CH6Cl3HgN (space group P32) | r2SCAN+rVV10 | E_f -0.58 eV per atom
Cs2ZrBi2 (space group Ibam) | r2SCAN+rVV10 | E_f -0.52 eV per atom
La2CoRhO6 (space group P21/c) | r2SCAN+U | E_f -2.52 eV per atom
RbLiHfS3 (space group Cmcm) | DFT-r2SCAN | E_f -1.73 eV per atom
F2Na5O4V (space group Amm2) | DFT-r2SCAN | E_f -2.52 eV per atom
C6H3ONCl4 (space group P-1) | r2SCAN+rVV10 | E_f -0.20 eV per atom
Ag2Pd (space group I4/mmm) | DFT-r2SCAN | E_f -0.06 eV per atom
As2CoCuO7 (space group P1) | r2SCAN+U | E_f -1.30 eV per atom
Bi6O16P2Ti (space group C2) | DFT-r2SCAN | E_f -1.95 eV per atom
Ca2O8P2Sr (space group R-3m) | DFT-r2SCAN | E_f -3.12 eV per atom
CoCs2Cu3F10 (space group P-1) | r2SCAN+U | E_f -2.29 eV per atom
NpO6PmSc (space group P-31c) | DFT-r2SCAN | E_f -3.47 eV per atom